DFT results

* ZrSiO$_{4}$ (space group I4$_{1}$/amd), barium substituting for silicon: DD-RSH-CAM distance between Ba and its nearest neighbor O in the -2 charge state 2.26 angstrom, displacement of Ba from the lattice site in charge state -2 0.92 angstrom
* HfSiO4 (space group I41/amd), Ba on Hf's site: hybrid DFT (HSE06) (remark: this charge state isn't settled) distance between Ba and its nearest neighbor O in the -2 charge state 2.37 angstrom, displacement of Ba from the lattice site in charge state -2 0.00 angstrom